Simulation summary

- wurtzite AlN, Zn–Ca defect pair (ZnAl–CaAl), charge +1, spin 3/2, about Cs symmetry, nucleus: Al with 4 N at 1.86 to 1.90 Å, 1.9 Å from the atom with the most spin, mean of 2 alike, the lower in isotropic coupling's size of 2 such: r2SCAN on HSE06 geometries (remark: a state with opposed spins is lower; the ground state is unsure; the isotropic part lacks core polarization) isotropic hyperfine parameter a for ²⁷Al -8.49 MHz, b(²⁷Al) = (A_∥ − A_iso)/2 0.22 MHz
- α-Al2O3 (R-3c), Zn on Al's site next to Zr on Al's site, charge -1, spin 1/2, about C1 symmetry, nucleus: Al with 6 O at 1.85 to 2.01 Å, 3.52 Å from the atom with the most spin: r2SCAN on HSE06 geometries (remark: the isotropic part lacks core polarization) isotropic hyperfine parameter a for ²⁷Al 24.0 MHz, b(²⁷Al) = (A_∥ − A_iso)/2 1.35 MHz